DFT results

When the random-alloy phase of Sr₂V₀.₇₅Cr₀.₂₅O₄ (space group I4/mmm) is calculated with hybrid DFT (HSE06), the calculated band gap Eg is 1.76 eV.